DFT-PBEsol run on GaAlB2P4 [Amm2] finished: aggregate compressional wave velocity VP = 8.282 km s⁻¹, aggregate shear-wave velocity VS = 4.935 km s⁻¹, Debye temperature ΘD from the average sound velocity = 651.1 K
PET-OMAD-S (machine-learned potential) run on SrMgAgBi intermetallic [F-43m, cubic] finished: aggregate compressional wave velocity VP = 2.769 km s⁻¹, aggregate shear-wave velocity VS = 1.143 km s⁻¹, Debye temperature ΘD from the average sound velocity = 129.7 K
MACE-MPA-0 (machine-learned potential) run on nickel silver antimonide (Ni2AgSb) [Fm-3m, cubic] finished: aggregate compressional wave velocity VP = 3.772 km s⁻¹, aggregate shear-wave velocity VS = 1.145 km s⁻¹, Debye temperature ΘD from the average sound velocity = 157.3 K
DFT-PBEsol run on strontium zinc aluminum silicide (SrZn2AlSi) [Imm2, orthorhombic] finished: aggregate compressional wave velocity VP = 5.440 km s⁻¹, aggregate shear-wave velocity VS = 3.381 km s⁻¹, Debye temperature ΘD from the average sound velocity = 415.5 K
PET-OMat-S+D3(BJ) (machine-learned potential) run on sodium calcium cobalt hydride (NaCaCoH6) [F-43m, cubic] finished: aggregate compressional wave velocity VP = 5.710 km s⁻¹, aggregate shear-wave velocity VS = 3.389 km s⁻¹, Debye temperature ΘD from the average sound velocity = 537.3 K
PET-OMat-S (machine-learned potential) run on LiScAuIn intermetallic [F-43m, cubic] finished: aggregate compressional wave velocity VP = 4.157 km s⁻¹, aggregate shear-wave velocity VS = 2.362 km s⁻¹, Debye temperature ΘD from the average sound velocity = 296.4 K
DFT-PBEsol run on manganese iron hafnium antimonide (MnFe2Hf3Sb6) [P-31m, trigonal] finished: aggregate compressional wave velocity VP = 4.674 km s⁻¹, aggregate shear-wave velocity VS = 2.603 km s⁻¹, Debye temperature ΘD from the average sound velocity = 317.1 K
DFT-PBEsol run on InCd2LiTe2Se2 [Fmm2, orthorhombic] finished: aggregate compressional wave velocity VP = 3.188 km s⁻¹, aggregate shear-wave velocity VS = 1.587 km s⁻¹, Debye temperature ΘD from the average sound velocity = 170.7 K
DFT-PBEsol run on scandium gallium zirconium nitride (ScGa2Zr3N6) [C2/m, monoclinic] finished: aggregate compressional wave velocity VP = 7.576 km s⁻¹, aggregate shear-wave velocity VS = 4.303 km s⁻¹, Debye temperature ΘD from the average sound velocity = 635.6 K
SevenNet-0 (machine-learned potential) run on aluminum niobate [F-43m, cubic] finished: aggregate compressional wave velocity VP = 7.331 km s⁻¹, aggregate shear-wave velocity VS = 2.923 km s⁻¹, Debye temperature ΘD from the average sound velocity = 339.7 K
DFT (r2SCAN) run on indium aluminum arsenide (InAl5As6) [C222, orthorhombic] finished: aggregate compressional wave velocity VP = 5.620 km s⁻¹, aggregate shear-wave velocity VS = 3.204 km s⁻¹, Debye temperature ΘD from the average sound velocity = 369.2 K
DFT-PBEsol run on Cu2AgC3N3S3 [Cm] finished: aggregate compressional wave velocity VP = 4.560 km s⁻¹, aggregate shear-wave velocity VS = 2.064 km s⁻¹, Debye temperature ΘD from the average sound velocity = 264.0 K
PET-MAD-S 1.6 (machine-learned potential) run on SrYIr4 intermetallic [F-43m, cubic] finished: aggregate compressional wave velocity VP = 4.115 km s⁻¹, aggregate shear-wave velocity VS = 1.966 km s⁻¹, Debye temperature ΘD from the average sound velocity = 249.3 K
PET-OMat-S (machine-learned potential) run on MoNi2 intermetallic [Fd-3m, cubic] finished: aggregate compressional wave velocity VP = 6.284 km s⁻¹, aggregate shear-wave velocity VS = 3.419 km s⁻¹, Debye temperature ΘD from the average sound velocity = 493.7 K
N12 run on Rb6Cs2Te3Se [Fmm2, orthorhombic] finished: aggregate compressional wave velocity VP = 2.339 km s⁻¹, aggregate shear-wave velocity VS = 1.257 km s⁻¹, Debye temperature ΘD from the average sound velocity = 112.2 K
DFT-PBEsol run on barium calcium lead sulfide (BaCa2Pb3S6) [C2/m, monoclinic] finished: aggregate compressional wave velocity VP = 4.178 km s⁻¹, aggregate shear-wave velocity VS = 2.347 km s⁻¹, Debye temperature ΘD from the average sound velocity = 263.3 K